trigonal Li-Ra-Pt-Al compound LiRaPt2Al2(01-12) [P-3m1, no. 164]; r2SCAN+rVV10; work function 3.4 eV
monoclinic titanium phosphide TiP2(20-1) [C2/m, no. 12]; r²SCAN; work function 4.6 eV
BaMg2Pt2 [I4/mmm], (101) surface; r²SCAN; work function 2.3 eV
tetragonal palladium phosphide Pd6P(102) [I4/mmm, no. 139]; r²SCAN; work function 4.7 eV